Calculated properties

Compound; System; Theory; Remark; Fermi level above the monoclinic HfO2 VBM at which charge states +1 and -1 have equal formation energy [eV]
oxygen-vacancy–nitrogen complex near the interface of m-HfO2(001) grown on a-SiO2; depth in a-SiO2 = 0.6 Å, relative to interface 1; hybrid DFT (HSE06); "one site in one model; the defect moves or rebonds away from this site; includes a wider rearrangement of the stack; this method missed its lab check"; 2.80